* CsCl-type RhFe, (110) slab, t_film = 10.5 Å: r²SCAN density of states within about 0.2 eV of the Fermi level 0.570 states/eV per atom, spin polarisation near the Fermi level -69.87 %, largest spin moment on one atom 3.405 μB
* Ga₂Fe₆Mn₆AsP (I4̄2m, tetragonal): GGA-PBEsol formation energy -0.14 eV per atom
* BP, 2D sheet: r2SCANh electron affinity 4.01 eV
* AuSn4 (C2/c), neutral N interstitial, 30-atom cell: GGA-PBEsol density of states within about 0.4 eV of the Fermi level 0.400 states/eV per atom
* rock-salt ZnO (Fm-3m), N substituting for O, 1 in 16: GGA-PBE (remark: doubtful: the moment doesn't fit the electron count, so bands are partly filled on this k-mesh) net spin moment of the cell 0.812 μB, largest spin moment on one atom 0.236 μB
* SiO₂ (C222₁, orthorhombic), (110) slab, t_film = 13.0 Å: PBE0@PBE calculated band gap 4.53 eV; vs measured: bulk SiO2 (phase not stated): band gap 9.0 eV (indirect)
* Cd₂BiSbGa₂S₈ (C2, monoclinic): GGA-PBEsol density 4.524 g/cm³, mean distance to the nearest neighbour 2.393 Å, lattice constant a 7.778 Å, lattice constant b 11.56 Å, lattice constant c 7.770 Å, β of the conventional cell 90.09 °
* InHF2 (P4/mmm): GGA-PBE lattice constant a 4.250 Å, lattice constant c 3.701 Å
* RhPt₂ (P3̄m1, trigonal), (0001) slab, t_film = 20.4 Å: GGA-PBEsol (remark: doubtful: it includes the strain energy of another functional's geometry) surface energy 1.76 J/m²
* Al₂GaInN₄ (Pm, monoclinic), Sn on the Ga site, 1 out of 4: GGA-PBE lattice constant a 5.308 Å, lattice constant b 3.269 Å, lattice constant c 5.747 Å, mean distance from the doped site to its 4 nearest neighbours 2.133 Å, change in volume per atom 2.613 %
* ZrMoS4 (P-6m2): PBE+D3(BJ) density of states within about 0.4 eV of the Fermi level 0.187 states/eV per atom, shear modulus (Hill average) 23.74 GPa, Young's modulus (Hill average) 61.83 GPa, elastic constant C11 159.8 GPa, elastic constant C12 70.53 GPa, elastic constant C13 9.63 GPa
* Si₃CGe₂ (I4̄m2, tetragonal), neutral Si antisite on the Ge site, 30-atom supercell, referenced to the pure elements: PET-MAD-S 1.6 (machine-learned potential) formation energy -0.39 eV